DFT results

Within hybrid DFT (HSE06), Si(Ga) in In2Ga2AlSb5 [I-4m2] (1 in 6) (remark: doubtful: it includes the strain energy of another functional's geometry) is found to have an energy of substitution of 1.74 eV.